1. In2Ga4NP4As (P1): r2SCAN+D3(BJ)+SOC hole mass (harmonic mean over directions) 0.231 m_e, energy of mixing from In6NP4As and Ga6NP4As in the R3 structure -7.168 meV/atom